Computed values

| Formula | Symmetry | Case | Theory | Remark | Result |
|---|---|---|---|---|---|
| zinc-blende GeSi | - | Ir_Ge defect | HSE06 | not converged with the cell's size | zero-phonon line energy E_ZPL for capture of a hole by the defect with charge -1 0.71 eV |
| rutile SnO2 | P42/mnm | C on Sn's site | DD-RSH-CAM | - | zero-phonon line energy E_ZPL for capture of a hole by the defect with charge 0 2.44 eV; structural relaxation energy after a defect of charge 0 captures a hole 1.24 eV; average vibrational quantum for hole capture by a center of charge 0 68 meV; Huang–Rhys factor S (lower bound, hole capture, q = 0) 18.1; classical activation energy for non-radiative capture of a hole by the defect with charge 0 0.29 eV; Eem (radiative h⁺ capture, initial charge 0) 1.21 eV |
| InAl7N8 | Cm | Sb on Al's site, an ordered alloy, on the 2a site with 4 N neighbours at a mean 1.91 Å | DD-RSH-CAM | a charge may not be stable | zero-phonon line energy E_ZPL for capture of a hole by the defect with charge +1 3.33 eV; structural relaxation energy after a defect of charge +1 captures a hole 1.13 eV; average vibrational quantum for hole capture by a center of charge +1 72 meV; Huang–Rhys factor S (lower bound, hole capture, q = +1) 15.7; classical activation energy for non-radiative capture of a hole by the defect with charge +1 1.08 eV; Eem (radiative h⁺ capture, initial charge +1) 2.21 eV |
| InP | - | Ta_In defect | HSE06 | - | zero-phonon line energy E_ZPL for capture of a hole by the defect with charge 0 0.92 eV; structural relaxation energy after a defect of charge 0 captures a hole 0.12 eV; Eem (radiative h⁺ capture, initial charge 0) 0.80 eV; luminescence band width at 300 K for capture of a hole by the defect with charge 0 0.18 eV |
| HfZrO4 | Cmmm | Y on Hf's site | r2SCAN with HSE06 band edges + a polaron self-interaction correction | this method missed its lab check on levels | ZPL energy for electron capture by the 0 charge state 4.71 eV; reorganisation energy λ for electron capture by a centre of charge 0 1.26 eV; mean phonon energy Eph for capture of an electron by the 0 charge state 51 meV; lower bound on the electron–phonon coupling strength (Huang–Rhys S) for electron capture at defect charge 0 25.0; classical barrier height Eb for radiationless electron capture at defect charge 0 2.34 eV; 300 K emission peak width (FWHM) for capture of a CBM electron by the 0 charge state 0.69 eV |
| 2H-WSe2 | - | Bi_W defect | DD-RSH-CAM | a lower state may be missing; this method missed its lab check on levels | ZPL energy for electron capture by the 0 charge state 0.95 eV; reorganisation energy λ for electron capture by a centre of charge 0 0.03 eV; emission peak energy for radiative electron capture in charge state 0 0.92 eV; 300 K emission peak width (FWHM) for capture of a CBM electron by the 0 charge state 0.08 eV |
| baddeleyite-type HfO2 | - | H_O defect, Wyckoff position 4e, coordinated by 3 Hf and 1 O at an average distance of 2.19 Å | r2SCAN with HSE06 band edges + a polaron self-interaction correction | a charge may not be stable; this method missed its lab check on levels | zero-phonon line energy E_ZPL for capture of a hole by the defect with charge 0 5.02 eV; structural relaxation energy after a defect of charge 0 captures a hole 0.89 eV; average vibrational quantum for hole capture by a center of charge 0 64 meV; Huang–Rhys factor S (lower bound, hole capture, q = 0) 13.9; classical activation energy for non-radiative capture of a hole by the defect with charge 0 4.82 eV; luminescence band width at 300 K for capture of a hole by the defect with charge 0 0.61 eV |
| 4H-SiC | - | Ag_i defect | HSE06 | a lower state may be missing; this method missed its lab check on levels | ZPL energy for electron capture by the +2 charge state 2.76 eV; reorganisation energy λ for electron capture by a centre of charge +2 0.52 eV; mean phonon energy Eph for capture of an electron by the +2 charge state 61 meV; lower bound on the electron–phonon coupling strength (Huang–Rhys S) for electron capture at defect charge +2 8.6; classical barrier height Eb for radiationless electron capture at defect charge +2 2.40 eV; emission peak energy for radiative electron capture in charge state +2 2.24 eV |
| c-BN | - | F_N defect | r2SCAN with HSE06 band edges | - | zero-phonon line energy E_ZPL for capture of a hole by the defect with charge +1 3.97 eV; structural relaxation energy after a defect of charge +1 captures a hole 0.32 eV; average vibrational quantum for hole capture by a center of charge +1 128 meV; Huang–Rhys factor S (lower bound, hole capture, q = +1) 2.5; classical activation energy for non-radiative capture of a hole by the defect with charge +1 10.28 eV; luminescence band width at 300 K for capture of a hole by the defect with charge +1 0.48 eV |
| α-Si3N4 | P31c | Hf on Si's site, on the 6c site with 4 N neighbours at a mean 1.74 Å | r2SCAN with HSE06 band edges | - | zero-phonon line energy E_ZPL for capture of a hole by the defect with charge -1 5.31 eV; structural relaxation energy after a defect of charge -1 captures a hole 1.25 eV; average vibrational quantum for hole capture by a center of charge -1 80 meV; Huang–Rhys factor S (lower bound, hole capture, q = -1) 15.6; classical activation energy for non-radiative capture of a hole by the defect with charge -1 3.28 eV; luminescence band width at 300 K for capture of a hole by the defect with charge -1 0.78 eV |
| alpha-GeTe | - | Cr_Ge defect | HSE06 | this method missed its lab check on levels | zero-phonon line energy E_ZPL for capture of a hole by the defect with charge -1 0.50 eV; structural relaxation energy after a defect of charge -1 captures a hole 0.10 eV; Eem (radiative h⁺ capture, initial charge -1) 0.40 eV; luminescence band width at 300 K for capture of a hole by the defect with charge -1 0.17 eV |
| MgO | - | N_i defect | HSE06 | a lower state may be missing; this method missed its lab check on levels | zero-phonon line energy E_ZPL for capture of a hole by the defect with charge -1 3.85 eV; structural relaxation energy after a defect of charge -1 captures a hole 1.62 eV; average vibrational quantum for hole capture by a center of charge -1 90 meV; Huang–Rhys factor S (lower bound, hole capture, q = -1) 18.1; classical activation energy for non-radiative capture of a hole by the defect with charge -1 0.76 eV; Eem (radiative h⁺ capture, initial charge -1) 2.23 eV |
| orthorhombic ZrO2 | Pca21 | N_O defect, substitutional site 4a, first coordination shell 3 × Zr and 1 × O, average site-to-neighbour distance 2.23 Å | r2SCAN with HSE06 band edges | this method missed its lab check on levels | ZPL energy for electron capture by the 0 charge state 3.29 eV; reorganisation energy λ for electron capture by a centre of charge 0 1.02 eV; mean phonon energy Eph for capture of an electron by the 0 charge state 55 meV; lower bound on the electron–phonon coupling strength (Huang–Rhys S) for electron capture at defect charge 0 18.5; classical barrier height Eb for radiationless electron capture at defect charge 0 1.25 eV; 300 K emission peak width (FWHM) for capture of a CBM electron by the 0 charge state 0.63 eV |
| tetragonal BaTiO3 | P4mm | Ru_Ti defect | HSE06 | the perfect host is probably unstable at 0 K | zero-phonon line energy E_ZPL for capture of a hole by the defect with charge 0 1.83 eV; structural relaxation energy after a defect of charge 0 captures a hole 0.95 eV; average vibrational quantum for hole capture by a center of charge 0 72 meV; Huang–Rhys factor S (lower bound, hole capture, q = 0) 13.1; classical activation energy for non-radiative capture of a hole by the defect with charge 0 0.20 eV; Eem (radiative h⁺ capture, initial charge 0) 0.88 eV |
| cristobalite-like GeSe2 | I-42d | N_Se defect | HSE06 | a lower state may be missing; not checked against measurements | ZPL energy for electron capture by the 0 charge state 1.93 eV; reorganisation energy λ for electron capture by a centre of charge 0 0.51 eV; mean phonon energy Eph for capture of an electron by the 0 charge state 37 meV; lower bound on the electron–phonon coupling strength (Huang–Rhys S) for electron capture at defect charge 0 13.7; classical barrier height Eb for radiationless electron capture at defect charge 0 1.00 eV; emission peak energy for radiative electron capture in charge state 0 1.42 eV |
| 2H-MoS2 | P63/mmc | interstitial Zn | DD-RSH-CAM | a lower state may be missing; this method missed its lab check on levels | zero-phonon line energy E_ZPL for capture of a hole by the defect with charge 0 0.89 eV; structural relaxation energy after a defect of charge 0 captures a hole 0.02 eV; Eem (radiative h⁺ capture, initial charge 0) 0.87 eV; luminescence band width at 300 K for capture of a hole by the defect with charge 0 0.07 eV |
| monoclinic As2Se3 | P21/c | Br on Se's site, on the 4e site with 2 As neighbours at a mean 2.43 Å | DD-RSH-CAM | this method missed its lab check on levels | zero-phonon line energy E_ZPL for capture of a hole by the defect with charge 0 1.16 eV; structural relaxation energy after a defect of charge 0 captures a hole 0.50 eV; average vibrational quantum for hole capture by a center of charge 0 11 meV; Huang–Rhys factor S (lower bound, hole capture, q = 0) 44.2; classical activation energy for non-radiative capture of a hole by the defect with charge 0 0.22 eV; Eem (radiative h⁺ capture, initial charge 0) 0.66 eV |
| sinoite (Si2ON2) | - | As_O defect | HSE06 | not checked against measurements | ZPL energy for electron capture by the 0 charge state 3.42 eV; reorganisation energy λ for electron capture by a centre of charge 0 0.81 eV; mean phonon energy Eph for capture of an electron by the 0 charge state 74 meV; classical barrier height Eb for radiationless electron capture at defect charge 0 2.10 eV; emission peak energy for radiative electron capture in charge state 0 2.61 eV; 300 K emission peak width (FWHM) for capture of a CBM electron by the 0 charge state 0.61 eV |
| quartz-type GeO2 | - | Cr_Ge defect | r2SCAN with HSE06 band edges | this method missed its lab check on levels | ZPL energy for electron capture by the +1 charge state 2.90 eV; reorganisation energy λ for electron capture by a centre of charge +1 1.04 eV; mean phonon energy Eph for capture of an electron by the +1 charge state 101 meV; lower bound on the electron–phonon coupling strength (Huang–Rhys S) for electron capture at defect charge +1 10.2; classical barrier height Eb for radiationless electron capture at defect charge +1 0.84 eV; 300 K emission peak width (FWHM) for capture of a CBM electron by the +1 charge state 0.78 eV |
| 2H-WS2 | P63/mmc | Au_i defect | HSE06 | a lower state may be missing; a charge may not be stable; this method missed its lab check on levels | zero-phonon line energy E_ZPL for capture of a hole by the defect with charge 0 1.33 eV; structural relaxation energy after a defect of charge 0 captures a hole 0.27 eV; Eem (radiative h⁺ capture, initial charge 0) 1.07 eV; luminescence band width at 300 K for capture of a hole by the defect with charge 0 0.28 eV |
| zinc-blende GaP | F-43m | Ge on P's site | HSE06 | not checked against measurements | ZPL energy for electron capture by the 0 charge state 1.86 eV; reorganisation energy λ for electron capture by a centre of charge 0 0.25 eV; mean phonon energy Eph for capture of an electron by the 0 charge state 33 meV; lower bound on the electron–phonon coupling strength (Huang–Rhys S) for electron capture at defect charge 0 7.8; classical barrier height Eb for radiationless electron capture at defect charge 0 2.54 eV; emission peak energy for radiative electron capture in charge state 0 1.60 eV |
| bixbyite In2O3 | Ia-3 | W on In's site, on the 24d site with 6 O neighbours at a mean 2.19 Å | r2SCAN with HSE06 band edges + a polaron self-interaction correction | a lower state may be missing | zero-phonon line energy E_ZPL for capture of a hole by the defect with charge +2 2.01 eV; structural relaxation energy after a defect of charge +2 captures a hole 0.85 eV; average vibrational quantum for hole capture by a center of charge +2 72 meV; Huang–Rhys factor S (lower bound, hole capture, q = +2) 11.8; classical activation energy for non-radiative capture of a hole by the defect with charge +2 0.39 eV; luminescence band width at 300 K for capture of a hole by the defect with charge +2 0.62 eV |
| cubic In3AlAs4 | P-43m | Ti_Al defect, alloy with ordered site occupancies | DD-RSH-CAM | this method missed its lab check on levels | ZPL energy for electron capture by the +1 charge state 0.86 eV; reorganisation energy λ for electron capture by a centre of charge +1 0.19 eV; mean phonon energy Eph for capture of an electron by the +1 charge state 26 meV; lower bound on the electron–phonon coupling strength (Huang–Rhys S) for electron capture at defect charge +1 7.6; classical barrier height Eb for radiationless electron capture at defect charge +1 0.58 eV; emission peak energy for radiative electron capture in charge state +1 0.67 eV |
| B-Ta2O5 | C2/c | Ti_i defect | DD-RSH-CAM | a lower state may be missing; this method missed its lab check on levels | zero-phonon line energy E_ZPL for capture of a hole by the defect with charge +3 3.83 eV; structural relaxation energy after a defect of charge +3 captures a hole 1.25 eV; average vibrational quantum for hole capture by a center of charge +3 77 meV; Huang–Rhys factor S (lower bound, hole capture, q = +3) 16.2; classical activation energy for non-radiative capture of a hole by the defect with charge +3 1.34 eV; Eem (radiative h⁺ capture, initial charge +3) 2.58 eV |
| zircon (ZrSiO4) | - | W_i defect | DD-RSH-CAM | a lower state may be missing; this method missed its lab check on levels | zero-phonon line energy E_ZPL for capture of a hole by the defect with charge +2 4.28 eV; structural relaxation energy after a defect of charge +2 captures a hole 1.00 eV; average vibrational quantum for hole capture by a center of charge +2 79 meV; Huang–Rhys factor S (lower bound, hole capture, q = +2) 12.7; classical activation energy for non-radiative capture of a hole by the defect with charge +2 2.68 eV; Eem (radiative h⁺ capture, initial charge +2) 3.28 eV |
| anatase TiO2 | I41/amd | Mn on Ti's site | HSE06 | this method missed its lab check on levels | zero-phonon line energy E_ZPL for capture of a hole by the defect with charge -1 2.28 eV; structural relaxation energy after a defect of charge -1 captures a hole 1.09 eV; average vibrational quantum for hole capture by a center of charge -1 84 meV; Huang–Rhys factor S (lower bound, hole capture, q = -1) 13.0; classical activation energy for non-radiative capture of a hole by the defect with charge -1 0.33 eV; Eem (radiative h⁺ capture, initial charge -1) 1.20 eV |
| wurtzite GaN | P63mc | interstitial Pd | r2SCAN with HSE06 band edges | a lower state may be missing | ZPL energy for electron capture by the +1 charge state 2.01 eV; reorganisation energy λ for electron capture by a centre of charge +1 0.70 eV; mean phonon energy Eph for capture of an electron by the +1 charge state 57 meV; lower bound on the electron–phonon coupling strength (Huang–Rhys S) for electron capture at defect charge +1 12.4; classical barrier height Eb for radiationless electron capture at defect charge +1 0.61 eV; 300 K emission peak width (FWHM) for capture of a CBM electron by the +1 charge state 0.53 eV |
| cubic diamond (C) | - | Cl_i defect | r2SCAN with HSE06 band edges | a lower state may be missing | zero-phonon line energy E_ZPL for capture of a hole by the defect with charge -1 3.14 eV; structural relaxation energy after a defect of charge -1 captures a hole 0.21 eV; average vibrational quantum for hole capture by a center of charge -1 143 meV; Huang–Rhys factor S (lower bound, hole capture, q = -1) 1.4; classical activation energy for non-radiative capture of a hole by the defect with charge -1 10.48 eV; luminescence band width at 300 K for capture of a hole by the defect with charge -1 0.41 eV |
| Al7BN8 | Cm | Zr on B's site, an ordered alloy | r2SCAN with HSE06 band edges | this method missed its lab check on levels | zero-phonon line energy E_ZPL for capture of a hole by the defect with charge 0 4.24 eV; structural relaxation energy after a defect of charge 0 captures a hole 0.82 eV; average vibrational quantum for hole capture by a center of charge 0 80 meV; Huang–Rhys factor S (lower bound, hole capture, q = 0) 10.3; classical activation energy for non-radiative capture of a hole by the defect with charge 0 3.58 eV; luminescence band width at 300 K for capture of a hole by the defect with charge 0 0.63 eV |
| monoclinic ScAl7N8 | Cm | Si_i defect, alloy with ordered site occupancies | r2SCAN with HSE06 band edges | a lower state may be missing; the guest may have taken a host atom's site; an unsure finite-size correction | zero-phonon line energy E_ZPL for capture of a hole by the defect with charge +2 2.69 eV; structural relaxation energy after a defect of charge +2 captures a hole 1.88 eV |
| bixbyite Dy2O3 | - | Cl_i defect | DD-RSH-CAM | a lower state may be missing; the guest may have taken a host atom's site; this method missed its lab check on levels | ZPL energy for electron capture by the 0 charge state 4.06 eV; reorganisation energy λ for electron capture by a centre of charge 0 1.52 eV; emission peak energy for radiative electron capture in charge state 0 2.54 eV; 300 K emission peak width (FWHM) for capture of a CBM electron by the 0 charge state 0.74 eV |
| 2H-MoSe2 | P63/mmc | As on Mo's site | DD-RSH-CAM | this method missed its lab check on levels | ZPL energy for electron capture by the 0 charge state 0.78 eV; reorganisation energy λ for electron capture by a centre of charge 0 0.02 eV; emission peak energy for radiative electron capture in charge state 0 0.76 eV; 300 K emission peak width (FWHM) for capture of a CBM electron by the 0 charge state 0.08 eV |